Crystal, Space group, System, Functional, Remark, Result
Ca3Al2P4, C2/c, at 600 K, r²SCAN, -, lattice contribution to the thermal conductivity parallel to a 1.4 W/m·K; lattice thermal conductivity κ_l in the b direction 1.4 W/m·K; c-axis lattice thermal conductivity 1.3 W/m·K
orthorhombic MgSeO4 (magnesium selenate), "Pnma, #62", for T = 300 K, r²SCAN, -, 100 × F_cubic/F_harmonic at classical thermal displacements 15; 4ph percentage of the scattering rate of heat-carrying modes 12; 100 × κ_C/(κ_P + κ_C) 16
orthorhombic Nd3TaO7, "C222_1, #20", -, r²SCAN, -, highest longitudinal-optic (LO) polar mode frequency 843 1/cm
orthorhombic CsMnO4 (cesium permanganate), "Pnma, #62", p-type carriers, r2SCAN + spin-orbit coupling, "The holes are so heavy that they may hop rather than move in bands, which the calculation assumes", Seebeck coefficient at 300 K and a carrier concentration of 1e+18 cm⁻³ 814 μV/K; Seebeck coefficient at 300 K and a carrier concentration of 1e+19 cm⁻³ 616 μV/K; Seebeck coefficient at 300 K and a carrier concentration of 1e+20 cm⁻³ 418 μV/K; Seebeck coefficient at 300 K and a carrier concentration of 1e+21 cm⁻³ 224 μV/K
Na2Mg2FeH8, Pbam, holes, HSE06 + spin-orbit coupling, "The holes are so heavy that they may hop rather than move in bands, which the calculation assumes", Seebeck coefficient at 900 K and a carrier concentration of 1e+18 cm⁻³ 879 μV/K; Seebeck coefficient at 900 K and a carrier concentration of 1e+19 cm⁻³ 681 μV/K; Seebeck coefficient at 900 K and a carrier concentration of 1e+20 cm⁻³ 483 μV/K; Seebeck coefficient at 900 K and a carrier concentration of 1e+21 cm⁻³ 288 μV/K
trigonal ZnPdTeO6, "P-31c, #163", -, r²SCAN, -, static relative permittivity 13
trigonal BaCa2O3, "P-3m1, #164", p-type carriers, HSE06 + spin-orbit coupling, -, Seebeck coefficient at 300 K and a carrier concentration of 1e+18 cm⁻³ 592 μV/K; Seebeck coefficient at 300 K and a carrier concentration of 1e+19 cm⁻³ 398 μV/K; Seebeck coefficient at 300 K and a carrier concentration of 1e+20 cm⁻³ 226 μV/K; Seebeck coefficient at 300 K and a carrier concentration of 1e+21 cm⁻³ 114 μV/K
NASICON-type calcium zirconium phosphate, -, p-type carriers, r2SCAN + spin-orbit coupling, "The holes are so heavy that they may hop rather than move in bands, which the calculation assumes", Seebeck coefficient at 600 K and a carrier concentration of 1e+18 cm⁻³ 753 μV/K; Seebeck coefficient at 600 K and a carrier concentration of 1e+19 cm⁻³ 555 μV/K; Seebeck coefficient at 600 K and a carrier concentration of 1e+20 cm⁻³ 357 μV/K; Seebeck coefficient at 600 K and a carrier concentration of 1e+21 cm⁻³ 165 μV/K
orthorhombic Li2Si2O5 (lithium disilicate), "Ccc2, #37", for T = 300 K, r²SCAN, -, upper cut-off frequency enclosing 50% of the integrated spectral thermal conductivity κ(ω) for 100 nm grains 107 1/cm; upper cut-off frequency enclosing 90% of the integrated spectral thermal conductivity κ(ω) for 100 nm grains 335 1/cm
FeVSbO6, P42nm, at 300 K, r2SCAN+U, -, lattice thermal conductivity 14 W/m·K; phonon thermal conductivity of the isotopically pure crystal 14 W/m·K; κ_lat (grain size 100 nm) 8.5 W/m·K; thermal diffusivity of the lattice 4.8 mm²/s; isochoric heat capacity Cv 2.85 MJ/(m³ K); specific-heat-weighted anharmonic phonon linewidth in percent of frequency 1.5
monoclinic CaHfSi2O7, "C2, #5", -, r²SCAN, -, ion-clamped dielectric constant 3.11; ionic contribution to the dielectric constant 8.06; RI 1.76; optical anisotropy Δn 0.046; optical reflectivity at photon energies below E_g 0.076; electronic dipole polarizability 13.3 Å³ per formula unit
tetragonal RhNbO4, "I4_1md, #109", -, r²SCAN, -, first-neighbor distance r(Nb–O) 1.91 Å; first-neighbor distance r(Rh–O) 1.98 Å
orthorhombic CoWO3F2, "Cmcm, #63", -, r2SCAN+U, -, phonon free energy at 50 K 64 meV per atom; phonon free energy at 100 K 62 meV per atom; phonon free energy at 200 K 51 meV per atom; phonon free energy at 298 K 32 meV per atom; phonon free energy at 600 K -64 meV per atom; phonon free energy at 1000 K -246 meV per atom
tetragonal Cu2MgSnTe4, "I-42m, #121", p-type carriers, r2SCAN + spin-orbit coupling, "The undoped crystal's own electrons and holes change the coefficient by 10 μV/K or more up to 10¹⁹ per cm³ at 600 K and up to 10²⁰ at 900 K, and the second set's often at heavier doping and lower temperature too. Those values, of which some even have their sign reversed, hang on the gap, and on giving electrons and holes the same relaxation time. r2SCAN usually makes a gap too narrow. HSE06 gives these bands a gap of 0.75 eV", peak thermoelectric power factor per relaxation time at 300 K 5.2 ×10¹⁰ W/(m K² s); peak thermoelectric power factor per relaxation time at 600 K 18 ×10¹⁰ W/(m K² s); peak thermoelectric power factor per relaxation time at 900 K 38 ×10¹⁰ W/(m K² s)
triclinic C8H20Br2CoO6, "P-1, #2", -, r2SCAN+rVV10, -, total magnetic moment per atom 0.1 μ_B/atom
hexagonal tantalum disilicide, -, for T = 600 K, r²SCAN, -, median free path ℓ of the phonons that carry heat 77 nm; κ-weighted median phonon speed 3.8 km s⁻¹; median lifetime of the phonons responsible for heat conduction 17 ps
orthorhombic Ag2GeTeS2, "Imm2, #44", p-type carriers, r2SCAN + spin-orbit coupling, "The undoped crystal's own electrons and holes change the coefficient by 10 μV/K or more up to 10¹⁸ per cm³ at 600 K and up to 10¹⁹ at 900 K, and the second set's often at heavier doping and lower temperature too. Those values, of which some even have their sign reversed, hang on the gap, and on giving electrons and holes the same relaxation time. r2SCAN usually makes a gap too narrow. HSE06 gives these bands a gap of 0.97 eV", Seebeck coefficient at 600 K and a carrier concentration of 1e+18 cm⁻³ 267 μV/K; Seebeck coefficient at 600 K and a carrier concentration of 1e+19 cm⁻³ 365 μV/K; Seebeck coefficient at 600 K and a carrier concentration of 1e+20 cm⁻³ 187 μV/K; Seebeck coefficient at 600 K and a carrier concentration of 1e+21 cm⁻³ 64 μV/K
monoclinic CuCdAlS3, "Cm, #8", electrons as charge carriers, HSE06 + spin-orbit coupling, -, Seebeck coefficient at 900 K and a carrier concentration of 1e+18 cm⁻³ -448 μV/K; Seebeck coefficient at 900 K and a carrier concentration of 1e+19 cm⁻³ -255 μV/K; Seebeck coefficient at 900 K and a carrier concentration of 1e+20 cm⁻³ -98 μV/K
hexagonal Ca2NI, "P6_3/mmc, #194", -, r²SCAN, -, phonon free energy at 50 K 37 meV per atom; phonon free energy at 100 K 34 meV per atom; phonon free energy at 200 K 17 meV per atom; phonon free energy at 298 K -10 meV per atom; phonon free energy at 600 K -135 meV per atom; phonon free energy at 1000 K -359 meV per atom
rhombohedral Ti8C5, "R-3m, #166", for T = 600 K, r²SCAN, "metallic, and in good metals electrons carry most of the heat; by r2SCAN, their part is 17 W/(m K) at 300 K; the lattice part leaves out scattering by electrons, so may be too high", lattice contribution to the thermal conductivity parallel to a 22 W/m·K; lattice thermal conductivity κ_l in the b direction 22 W/m·K; c-axis lattice thermal conductivity 13 W/m·K
tetragonal Sr2CaWO6, "I4/m, #87", electrons as charge carriers, r2SCAN + spin-orbit coupling, -, peak thermoelectric power factor per relaxation time at 300 K 14 ×10¹⁰ W/(m K² s); peak thermoelectric power factor per relaxation time at 600 K 37 ×10¹⁰ W/(m K² s); peak thermoelectric power factor per relaxation time at 900 K 50 ×10¹⁰ W/(m K² s)
ZnSiN2, I-42d, at 300 K, r²SCAN, -, upper cut-off frequency enclosing 50% of the integrated spectral thermal conductivity κ(ω) for 100 nm grains 114 1/cm; upper cut-off frequency enclosing 90% of the integrated spectral thermal conductivity κ(ω) for 100 nm grains 365 1/cm
tetragonal TiTa2O6, "P4_2/mnm, #136", -, HSE06, -, ion-clamped dielectric constant 7.93; RI 2.82; optical anisotropy Δn 0.748; optical reflectivity at photon energies below E_g 0.227; electronic dipole polarizability 17.7 Å³ per formula unit
Mg3MoN3, Cmcm, at 300 K, r²SCAN, -, κ_L along a in a single 100 nm grain 5.7 W/m·K; b-axis lattice thermal conductivity of a single 100 nm grain 4.9 W/m·K; lattice thermal conductivity κ_L of an individual 100 nm crystallite along the c axis 6.0 W/m·K